Computed values

Crystal & Symmetry & Functional & CIE 1976 lightness & Color coordinate a* & b* & Colour coordinate C* (CIELAB) \\
\hline
Sr2Ga3Al5 & P-4m2 & DFT (r2SCAN) & 82 & 1 & -4 & 4 \\